First-principles data

Calculations on the aqueous cleavage of the Ge-O bond of Ge(OH)F2-OGe(OH)3 (a cluster model of GeO2) by acid hydrolysis with H3O⁺ (3 further explicit waters, etchant at 1 mol/L, associative path) with ωB97M-V/C-PCM//B3LYP-D4 (remark: this method missed its lab check; the change with temperature is unreliable; probably too high, as the hydronium must stay beside the bond) yield a log10 of the Eyring rate constant per bond (s⁻¹) at 80 °C and 1 M etchant of 1.2 and a log10 of the Eyring rate constant per bond (s⁻¹) at 160 °C and 1 M etchant of 1.1.
Calculations on an O atom (neighbours Zn at 2.12 Å (which has 4 O), In at 2.13 Å (5 O), In at 2.16 Å (5 O), Zn at 2.17 Å (5 O); 2.27 Å from the defect) at an O vacancy (charge +2; the missing O was bonded to 1 In and 3 Zn; nearest metals Zn at 2.0 Å, In at 2.3 Å, Zn at 2.4 Å, Zn at 2.5 Å and In at 3.6 Å) in amorphous In-Ga-Zn oxide (In:Ga:Zn = 5:1:6) (1 eV broadening, energy scale calibrated to ZnO's measured peak) with LAK with a full core hole on r²SCAN geometries (remark: such values missed their lab check; a learned potential made the glass) yield a location of the 5th of 6 maxima in the O K-edge absorption cross-section of 543.7 eV and a location of the 6th of 6 maxima in the O K-edge absorption cross-section of 546.7 eV.
Calculations on SiH2(NMe2)2 adsorbed on bare Ir(111) (adsorbed without dissociation, 0.98/nm²) with r²SCAN+rVV10 (remark: at best metastable, as a reacted form is lower in r2SCAN+rVV10) yield an adsorbate charge state from Bader charge analysis (net charge, electron gain negative) of 0.26 e and a Δφ upon adsorption of -1.27 eV.
Calculations on an O atom (bonded to 2 In and 1 Ga at 1.87 to 2.13 Å) in amorphous InGaZnO4 of low density (5.24 g/cm³) (defect-free, quenched sample 7) with r²SCAN with semicore states (remark: such values missed their lab check; a learned potential made the glass) yield a C_Q(¹⁷O) of 3.45 MHz.
Calculations on the gas-phase reaction SiMeCl3 + HF → SiFCl3 + CH4 with ωB97M(2)//PBE0-D3(BJ) yield a reaction enthalpy at 298 K of -120.2 kJ/mol.
With one-shot HSE06 on r²SCAN+rVV10 orbitals and geometries, we obtain for a free-standing (100) slab of tetragonal (P42/nmc) HfO2 with 8 cation layers (indices referred to a 3.6 × 3.6 × 5.2 Å cell, 1 × (2 N substituting for 3 O) per 37 Å² surface cell on each side) (remark: not checked against measurements; it may have no barrier to the lower form; only metastable; the k-mesh can miss a band edge) an ionization energy averaged over both surfaces of 6.28 eV, a mean of the top- and bottom-surface EAs of 1.60 eV and a calculated electronic band gap (counting any surface states) of 4.68 eV.
With transition-state theory on HSE06-D3(BJ)//r²SCAN+rVV10, we obtain for the reaction [C2H3O2]* + MoO2Br2 → Br* + [C2H3O2]MoO2Br at a full inhibitor layer of acetic acid (bound by AcOH + OH* → C2H3O2* + H2O; 3.4 per nm²) on amorphous SiO2 with 4.1 OH per 100 Å² of surface (at a gas pressure of 10 Pa, in a 1.45 nm² simulation cell) (remark: not checked against measurements; a higher saddle may lie on the way; an unconfirmed saddle; one patch of a glass that a learned potential made; the by-product is still bonded; the slab has a lower form; with estimated vibrations) a log10 of the net rate per site in s⁻¹ at 250 °C, ignoring competing reactions of -10.1, a log10 of the net rate per site in s⁻¹ at 400 °C, ignoring competing reactions of -8.1 and a log10 of the net rate per site in s⁻¹ at 550 °C, ignoring competing reactions of -6.8.
Calculations on gaseous SiF2(NEtMe)⁺ (singlet, cation of: (ethylmethylamido)difluorosilicon) with ωB97X-D3(BJ) yield an E_ZPE of 3.253 eV.
Calculations on a Cl atom (bonded to 3 Mo of the surface) of the adsorbed product of the step BCl3 → BCl2* + Cl* on clean Mo(110) (adsorbate coverage of 0.89 per nm²) with r²SCAN+rVV10 (remark: the product may have lower forms) yield a minimum Cl–Mo bond distance to the substrate of 2.50 Å, a distance from Cl to the farthest surface Mo atom bonded to it of 2.57 Å and a height above the topmost non-hydrogen atom of the adsorbate-free surface of 1.9 Å.
With r2SCAN, we obtain for a Ge dangling bond (backed by two O and one Ge) near the interface of GeO2 on Ge(001) (model 2) (1.1 Å into the amorphous GeO2 from interface 1, total charge 0, reaction: Ge• + HF → Ge-F + H) (remark: one path at one site in one model; a route with other bond changes is lower; an end point may not be fully relaxed; more than one step, with one saddle converged; the path dips below its start; not checked against measurements) an energy barrier from the initial state to the transition state of 1.68 eV.
With r2SCAN, we obtain for N-doped 4H-SiC (P6₃mc, 1.56% of Si sites substituted, 7.6×10²⁰ cm⁻³) (uncharged dopants in a regular array, each on a quasi-cubic site next to 4 carbon atoms, r2SCAN lattice as before doping, mirror-only site symmetry, SOC ignored) (remark: not checked against measurements; another form is close in energy, and other methods may prefer it) a N share of the CB edge of 1.4 % and a conduction-band-edge spin splitting ΔEc (minority − majority) of 0.020 eV.
Calculations on interstitial C at the asymmetric 86° grain boundary (8 -9 1 5)/(4 -3 -1 -15) in hcp Ru (site ranked 53 of 84 from the most stable by a learned potential, 0.97 solute atoms per nm²) with PBEsol (remark: not checked against measurements) yield an E_seg relative to the most stable site in bulk Ru (negative if bound) of -0.35 eV.